Relaxed structures from a DFT study of Tl on Si's site at the perfect 60° dislocation in Si (Fd-3m)

They can include metastable forms and reference structures, such as a clean host or a free molecule. Learned potentials proposed many of the starting structures, and made any amorphous part.

The defect in the dipole's cell (Si575Tl, charge -1), relaxed in r2SCAN:
576
Lattice="18.2425 -18.9558 -1.0481 21.6862 18.9558 0.6063 0 0 15.3992" pbc="T T T"
Si 23.8 -0.445 -0.171
Si 25.936 0.378 -0.174
Si 17.627 -2.763 -0.059
Si 19.827 -16.2 0.007
Si 22.11 -15.399 0.021
Si 15.478 -3.599 0.008
Si 22.093 -3.58 -0.031
Si 24.299 -2.775 -0.003
Si 15.484 -15.433 0.059
Si 15.636 -13.084 0.129
Si 22.276 -13.032 0.071
Si 17.841 -12.253 0.086
Si 24.549 -12.27 0.113
Si 17.888 -9.895 0.105
Si 24.595 -9.876 0.11
Si 20.097 -9.092 0.082
Si 13.498 -6.837 0.144
Si 20.042 -6.732 0.051
Si 26.843 -6.652 0.126
Si 15.64 -5.953 0.087
Si 22.252 -5.94 0.051
Si 29.095 -3.308 0.148
Si 11.298 -3.177 0.143
Si 13.536 -9.158 0.173
Si 26.851 -9.076 0.17
Si 29.095 -5.76 0.189
Si 11.336 -9.89 0.335
Si 10.892 -0.929 0.332
Si 31.538 -2.639 0.351
Si 9.127 -6.138 0.481
Si 38.796 -0.427 0.508
Si 32.243 -0.336 0.451
Si 34.512 0.393 0.513
Si 6.911 -6.782 0.602
Si 9.142 -3.853 0.587
Si 34.952 2.731 0.716
Si 4.986 -2.743 0.755
Si 30.753 3.821 0.883
Si 33.008 6.756 0.872
Si 5.433 -0.408 0.968
Si 7.708 0.311 1.038
Si 1.144 0.414 0.972
Si 30.789 6.11 0.991
Si 8.401 2.62 1.134
Si 28.596 9.868 1.132
Si 29.061 0.881 1.167
Si 10.842 3.289 1.343
Si 10.842 5.742 1.298
Si 26.432 6.856 1.345
Si 13.087 9.059 1.317
Si 26.384 9.166 1.325
Si 24.297 13.075 1.347
Si 28.634 3.094 1.427
Si 17.678 5.91 1.434
Si 24.307 5.926 1.388
Si 13.094 6.633 1.362
Si 19.89 6.707 1.433
Si 19.836 9.071 1.401
Si 15.342 9.86 1.375
Si 22.048 9.876 1.376
Si 22.093 12.236 1.394
Si 15.388 12.254 1.371
Si 17.661 13.019 1.411
Si 24.452 15.425 1.415
Si 15.622 2.724 1.498
Si 17.83 3.545 1.517
Si 24.437 3.567 1.496
Si 17.828 15.387 1.46
Si 20.113 16.188 1.474
Si 22.288 2.746 1.567
Si 13.976 -0.459 1.676
Si 20.539 -0.417 1.733
Si 16.115 0.386 1.666
Si 22.715 0.402 1.742
Si 27.188 -0.314 1.769
Si 18.759 -15.4 1.942
Si 18.755 -3.571 1.883
Si 14.375 -2.81 1.927
Si 20.939 -2.766 1.873
Si 16.524 -16.24 1.963
Si 18.929 -13.041 2
Si 21.167 -12.24 1.997
Si 21.218 -9.873 2.007
Si 16.794 -9.101 2.035
Si 23.456 -9.085 2.025
Si 16.737 -6.748 2.013
Si 23.417 -6.707 1.988
Si 18.921 -5.932 1.969
Si 25.652 -5.895 2.03
Si 12.363 -3.908 2.047
Si 25.539 -3.514 1.952
Si 27.78 -2.624 2.011
Si 14.572 -12.267 2.061
Si 14.611 -9.93 2.093
Si 27.974 -9.923 2.114
Si 30.228 -6.622 2.139
Si 12.434 -6.191 2.121
Si 32.518 -5.885 2.246
Si 10.234 -9.166 2.299
Si 32.638 -3.5 2.283
Si 34.984 -2.764 2.345
Si 31.179 0.685 2.277
Si 10.228 -6.865 2.364
Si 35.507 -0.435 2.434
Si 5.861 -5.958 2.55
Si 8.122 -2.947 2.547
Si 37.773 0.38 2.452
Si 5.934 -3.632 2.649
Si 31.748 2.922 2.744
Si 33.953 3.605 2.656
Si 10.845 -0.898 2.777
Si 34.051 5.937 2.766
Si 2.188 -0.396 2.896
Si 4.475 0.409 2.936
Si 8.567 -0.667 2.96
Si 4.956 2.744 2.993
Si 29.713 6.825 2.969
Si 29.694 9.129 3.029
Si 7.3 3.466 3.06
Si 7.421 5.856 3.094
Si 27.549 6.042 3.232
Si 9.709 6.598 3.2
Si 11.962 9.9 3.224
Si 25.297 9.966 3.235
Si 12.149 2.623 3.324
Si 14.286 5.875 3.308
Si 16.521 6.689 3.346
Si 23.198 6.722 3.313
Si 16.481 9.069 3.309
Si 23.136 9.081 3.295
Si 18.72 9.857 3.325
Si 18.77 12.225 3.334
Si 25.334 12.285 3.267
Si 21.01 13.028 3.33
Si 25.559 2.791 3.431
Si 14.396 3.492 3.387
Si 27.649 3.713 3.403
Si 21.009 5.915 3.365
Si 21.185 15.388 3.387
Si 23.427 16.223 3.37
Si 12.69 0.304 3.504
Si 18.978 2.744 3.471
Si 21.155 3.555 3.462
Si 17.221 -0.426 3.634
Si 19.384 0.398 3.628
Si 23.928 -0.393 3.689
Si 26.098 0.482 3.694
Si 22.11 -3.557 3.818
Si 17.633 -2.77 3.798
Si 24.325 -2.742 3.845
Si 19.832 -16.195 3.853
Si 15.473 -15.432 3.896
Si 22.11 -15.391 3.868
Si 22.275 -13.027 3.92
Si 17.841 -12.252 3.933
Si 20.101 -9.086 3.93
Si 20.05 -6.721 3.898
Si 15.638 -5.96 3.942
Si 22.263 -5.924 3.9
Si 15.487 -3.605 3.853
Si 11.219 -3 3.857
Si 15.632 -13.079 3.966
Si 24.547 -12.265 3.96
Si 17.89 -9.892 3.953
Si 24.595 -9.874 3.958
Si 26.85 -9.077 4.02
Si 13.51 -6.876 4.048
Si 26.84 -6.655 3.977
Si 29.09 -5.765 4.036
Si 29.081 -3.317 3.989
Si 13.541 -9.187 4.051
Si 11.335 -9.91 4.191
Si 31.508 -2.644 4.191
Si 32.079 -0.311 4.214
Si 9.134 -6.097 4.317
Si 34.414 0.402 4.325
Si 6.919 -6.756 4.442
Si 9.133 -3.798 4.41
Si 38.811 -0.434 4.362
Si 34.93 2.732 4.545
Si 5.011 -2.743 4.623
Si 33.012 6.736 4.73
Si 1.134 0.423 4.814
Si 30.798 3.774 4.751
Si 5.533 -0.419 4.859
Si 30.798 6.074 4.853
Si 7.877 0.291 4.976
Si 8.432 2.626 4.995
Si 28.598 9.891 4.978
Si 26.426 6.861 5.121
Si 26.389 9.174 5.122
Si 10.855 3.296 5.202
Si 10.847 5.746 5.153
Si 24.299 5.942 5.239
Si 13.097 6.634 5.213
Si 13.088 9.059 5.168
Si 15.343 9.857 5.226
Si 22.047 9.876 5.227
Si 15.391 12.248 5.225
Si 22.094 12.238 5.247
Si 24.3 13.078 5.216
Si 15.606 2.723 5.349
Si 28.717 2.976 5.344
Si 24.447 3.585 5.339
Si 17.674 5.906 5.286
Si 19.888 6.705 5.286
Si 19.834 9.071 5.253
Si 17.663 13.013 5.262
Si 17.832 15.378 5.309
Si 24.466 15.43 5.284
Si 20.112 16.183 5.321
Si 22.298 2.753 5.392
Si 17.819 3.538 5.373
Si 13.843 -0.504 5.499
Si 16.009 0.375 5.501
Si 20.553 -0.415 5.562
Si 22.717 0.41 5.557
Si 18.761 -3.573 5.736
Si 20.944 -2.763 5.722
Si 27.251 -0.32 5.689
Si 16.525 -16.237 5.8
Si 18.761 -15.404 5.787
Si 18.928 -13.043 5.849
Si 21.167 -12.241 5.847
Si 23.417 -6.706 5.839
Si 18.93 -5.931 5.819
Si 12.29 -3.74 5.81
Si 25.542 -3.508 5.804
Si 14.377 -2.813 5.765
Si 14.596 -12.278 5.917
Si 21.218 -9.873 5.857
Si 16.801 -9.097 5.886
Si 23.456 -9.086 5.875
Si 16.746 -6.743 5.862
Si 12.385 -6.065 5.937
Si 25.652 -5.891 5.88
Si 27.789 -2.64 5.867
Si 14.629 -9.952 5.952
Si 27.975 -9.919 5.964
Si 30.229 -6.616 5.988
Si 10.239 -9.147 6.14
Si 32.518 -5.874 6.091
Si 32.641 -3.484 6.124
Si 10.219 -6.844 6.203
Si 34.986 -2.76 6.186
Si 35.475 -0.424 6.243
Si 31.377 0.653 6.222
Si 37.761 0.384 6.283
Si 5.879 -5.956 6.405
Si 8.184 -2.949 6.42
Si 29.098 0.88 6.417
Si 5.979 -3.625 6.513
Si 34.007 3.619 6.517
Si 31.818 2.938 6.618
Si 34.075 5.946 6.623
Si 2.166 -0.385 6.727
Si 4.435 0.423 6.746
Si 4.953 2.752 6.835
Si 29.708 6.847 6.807
Si 8.768 -0.725 6.917
Si 7.299 3.481 6.902
Si 7.419 5.867 6.94
Si 29.699 9.148 6.871
Si 9.708 6.604 7.049
Si 27.573 3.902 7.124
Si 27.499 6.184 7.054
Si 23.141 9.084 7.146
Si 11.963 9.905 7.074
Si 25.325 9.913 7.083
Si 25.358 12.252 7.114
Si 12.148 2.592 7.183
Si 14.387 3.482 7.241
Si 14.282 5.867 7.161
Si 21.017 5.915 7.216
Si 16.517 6.685 7.198
Si 23.202 6.73 7.171
Si 16.478 9.064 7.16
Si 18.715 9.857 7.175
Si 18.766 12.224 7.185
Si 21.004 13.025 7.18
Si 21.176 15.387 7.236
Si 23.407 16.239 7.211
Si 18.996 2.746 7.315
Si 25.563 2.798 7.267
Si 21.181 3.554 7.307
Si 17.221 -0.42 7.449
Si 12.752 0.278 7.427
Si 23.827 -0.398 7.526
Si 19.398 0.398 7.457
Si 25.967 0.447 7.517
Si 17.627 -2.762 7.641
Si 19.826 -16.198 7.707
Si 15.506 -15.433 7.75
Si 22.11 -15.398 7.722
Si 15.477 -3.598 7.707
Si 22.108 -3.559 7.669
Si 24.316 -2.737 7.693
Si 15.642 -13.082 7.827
Si 22.276 -13.031 7.771
Si 24.549 -12.269 7.813
Si 17.846 -12.25 7.785
Si 17.893 -9.89 7.804
Si 24.596 -9.875 7.81
Si 20.103 -9.085 7.781
Si 13.499 -6.834 7.843
Si 20.05 -6.722 7.751
Si 26.844 -6.649 7.826
Si 15.641 -5.951 7.786
Si 22.262 -5.924 7.751
Si 29.098 -3.304 7.846
Si 11.297 -3.179 7.842
Si 13.54 -9.152 7.871
Si 26.851 -9.074 7.87
Si 29.096 -5.758 7.889
Si 11.341 -9.882 8.036
Si 31.541 -2.634 8.048
Si 10.891 -0.931 8.031
Si 32.237 -0.326 8.142
Si 9.126 -6.142 8.179
Si 38.8 -0.426 8.21
Si 34.514 0.394 8.208
Si 6.91 -6.782 8.3
Si 9.141 -3.856 8.286
Si 34.981 2.728 8.397
Si 4.986 -2.741 8.454
Si 30.803 3.841 8.576
Si 33.027 6.768 8.571
Si 5.433 -0.407 8.667
Si 7.708 0.312 8.738
Si 1.145 0.416 8.673
Si 30.812 6.127 8.691
Si 8.4 2.62 8.834
Si 28.596 9.867 8.836
Si 29.055 0.921 8.858
Si 28.642 3.173 9.008
Si 10.84 3.288 9.044
Si 10.841 5.741 8.998
Si 26.442 6.821 9.04
Si 13.086 9.058 9.017
Si 26.395 9.141 9.005
Si 24.292 13.086 9.037
Si 17.678 5.91 9.134
Si 24.299 5.938 9.1
Si 13.094 6.632 9.062
Si 19.889 6.71 9.132
Si 19.834 9.073 9.099
Si 15.342 9.858 9.075
Si 22.046 9.876 9.076
Si 22.092 12.237 9.093
Si 15.388 12.253 9.072
Si 17.661 13.018 9.112
Si 24.45 15.433 9.11
Si 15.618 2.723 9.196
Si 22.31 2.751 9.25
Si 17.825 3.544 9.215
Si 24.462 3.585 9.191
Si 17.828 15.386 9.161
Si 20.113 16.188 9.174
Si 13.975 -0.458 9.375
Si 20.542 -0.412 9.431
Si 16.114 0.387 9.365
Si 22.717 0.408 9.442
Si 27.193 -0.287 9.466
Si 18.759 -15.399 9.644
Si 18.758 -3.568 9.582
Si 14.375 -2.809 9.627
Si 20.942 -2.76 9.572
Si 16.524 -16.239 9.665
Si 18.93 -13.039 9.701
Si 21.168 -12.238 9.697
Si 21.22 -9.87 9.706
Si 16.799 -9.097 9.734
Si 23.458 -9.08 9.724
Si 16.739 -6.744 9.711
Si 23.421 -6.7 9.688
Si 18.923 -5.928 9.668
Si 25.656 -5.882 9.727
Si 12.363 -3.907 9.747
Si 25.546 -3.495 9.65
Si 27.788 -2.604 9.707
Si 14.582 -12.261 9.761
Si 14.616 -9.925 9.791
Si 27.975 -9.923 9.814
Si 30.228 -6.621 9.839
Si 12.434 -6.19 9.821
Si 32.517 -5.882 9.944
Si 10.236 -9.164 10
Si 32.638 -3.496 9.982
Si 34.984 -2.762 10.045
Si 31.183 0.719 9.96
Si 10.229 -6.863 10.064
Si 35.504 -0.432 10.133
Si 5.862 -5.956 10.247
Si 8.123 -2.947 10.245
Si 37.773 0.38 10.152
Si 5.935 -3.63 10.347
Si 34.003 3.615 10.334
Si 31.811 2.939 10.418
Si 10.845 -0.897 10.476
Si 34.064 5.945 10.466
Si 2.189 -0.395 10.597
Si 4.476 0.409 10.636
Si 8.568 -0.666 10.658
Si 4.955 2.745 10.694
Si 29.718 6.826 10.667
Si 29.697 9.13 10.732
Si 7.3 3.466 10.761
Si 7.421 5.856 10.794
Si 27.554 6.044 10.946
Si 9.709 6.598 10.899
Si 11.962 9.901 10.923
Si 25.293 9.975 10.901
Si 25.333 12.292 10.946
Si 12.15 2.624 11.024
Si 27.659 3.712 11.032
Si 14.287 5.876 11.008
Si 16.522 6.689 11.046
Si 23.199 6.722 11.03
Si 16.482 9.069 11.009
Si 23.137 9.081 10.995
Si 18.72 9.858 11.025
Si 18.771 12.226 11.034
Si 21.01 13.028 11.03
Si 25.567 2.795 11.133
Si 14.396 3.493 11.087
Si 21.161 3.562 11.146
Si 21.009 5.92 11.064
Si 21.186 15.389 11.088
Si 23.428 16.224 11.069
Si 12.69 0.305 11.203
Si 18.984 2.747 11.159
Si 17.223 -0.424 11.332
Si 19.385 0.4 11.326
Si 23.927 -0.388 11.391
Si 26.096 0.487 11.395
Si 22.111 -3.555 11.518
Si 17.635 -2.768 11.497
Si 24.326 -2.738 11.546
Si 19.827 -16.196 11.558
Si 15.468 -15.433 11.599
Si 22.107 -15.392 11.57
Si 22.274 -13.027 11.62
Si 17.841 -12.252 11.634
Si 20.101 -9.085 11.63
Si 20.051 -6.72 11.597
Si 15.64 -5.958 11.641
Si 22.263 -5.922 11.599
Si 15.488 -3.602 11.552
Si 11.22 -2.997 11.556
Si 15.631 -13.079 11.668
Si 24.547 -12.265 11.659
Si 17.889 -9.892 11.653
Si 24.594 -9.874 11.657
Si 13.546 -9.185 11.748
Si 26.849 -9.076 11.718
Si 13.512 -6.873 11.747
Si 26.84 -6.653 11.674
Si 29.089 -5.763 11.734
Si 29.08 -3.313 11.687
Si 11.341 -9.907 11.89
Si 31.505 -2.638 11.887
Si 32.064 -0.303 11.902
Si 9.137 -6.093 12.017
Si 34.406 0.41 12.02
Si 6.922 -6.752 12.14
Si 9.134 -3.795 12.109
Si 38.809 -0.433 12.063
Si 5.011 -2.744 12.322
Si 34.924 2.735 12.251
Si 30.859 3.762 12.412
Si 33.011 6.737 12.429
Si 1.133 0.42 12.516
Si 5.534 -0.42 12.558
Si 30.799 6.065 12.551
Si 7.878 0.29 12.676
Si 8.433 2.626 12.694
Si 28.598 9.896 12.678
Si 28.828 2.838 12.828
Si 26.409 6.919 12.799
Si 26.374 9.215 12.793
Si 10.857 3.297 12.902
Si 10.848 5.747 12.852
Si 13.098 6.635 12.913
Si 13.088 9.059 12.868
Si 15.344 9.858 12.926
Si 22.049 9.877 12.927
Si 15.39 12.25 12.924
Si 22.095 12.239 12.946
Si 24.303 13.072 12.909
Si 15.613 2.726 13.046
Si 24.448 3.565 13.048
Si 17.676 5.908 12.986
Si 24.311 5.932 12.951
Si 19.889 6.706 12.986
Si 19.836 9.071 12.952
Si 17.663 13.014 12.962
Si 17.831 15.379 13.01
Si 24.468 15.425 12.981
Si 20.113 16.184 13.022
Si 22.292 2.755 13.078
Si 17.828 3.541 13.068
Si 13.847 -0.499 13.198
Si 16.013 0.379 13.2
Si 20.554 -0.414 13.26
Si 22.719 0.411 13.261
Si 18.76 -3.574 13.435
Si 20.943 -2.764 13.421
Si 27.239 -0.33 13.391
Si 16.511 -16.236 13.507
Si 18.753 -15.404 13.492
Si 21.165 -12.243 13.548
Si 23.414 -6.71 13.538
Si 18.928 -5.933 13.519
Si 12.298 -3.728 13.509
Si 25.537 -3.516 13.505
Si 14.384 -2.805 13.464
Si 18.925 -13.044 13.55
Si 14.587 -12.283 13.618
Si 21.216 -9.875 13.557
Si 16.798 -9.1 13.586
Si 23.455 -9.088 13.574
Si 16.744 -6.744 13.562
Si 12.398 -6.05 13.637
Si 25.649 -5.897 13.579
Si 27.785 -2.645 13.567
Si 14.626 -9.956 13.652
Si 27.975 -9.918 13.663
Si 30.228 -6.615 13.687
Si 10.264 -9.115 13.837
Si 32.516 -5.872 13.789
Si 32.637 -3.481 13.822
Si 10.234 -6.819 13.904
Si 34.982 -2.757 13.887
Si 35.465 -0.42 13.942
Si 31.375 0.627 13.929
Si 37.752 0.384 13.981
Si 5.879 -5.956 14.105
Si 8.184 -2.949 14.12
Si 29.105 0.854 14.094
Si 5.979 -3.625 14.213
Si 33.983 3.611 14.227
Si 31.792 2.92 14.327
Si 34.064 5.939 14.324
Si 2.167 -0.39 14.427
Si 4.436 0.421 14.446
Si 4.954 2.751 14.535
Si 29.738 6.898 14.5
Si 8.768 -0.725 14.616
Si 7.3 3.481 14.601
Si 7.42 5.867 14.639
Si 29.733 9.187 14.566
Tl 27.548 3.966 14.705
Si 27.505 6.423 14.739
Si 9.709 6.604 14.748
Si 23.144 9.083 14.845
Si 11.963 9.906 14.772
Si 25.325 9.917 14.782
Si 25.357 12.253 14.813
Si 12.152 2.593 14.882
Si 14.393 3.483 14.94
Si 14.283 5.868 14.86
Si 21.017 5.913 14.915
Si 16.518 6.685 14.897
Si 23.203 6.728 14.87
Si 16.479 9.065 14.859
Si 18.717 9.855 14.876
Si 18.767 12.223 14.885
Si 21.005 13.025 14.88
Si 21.177 15.386 14.936
Si 23.411 16.23 14.912
Si 19 2.747 15.014
Si 25.407 2.663 14.992
Si 21.186 3.552 15.005
Si 17.223 -0.419 15.148
Si 12.753 0.279 15.127
Si 19.4 0.398 15.157
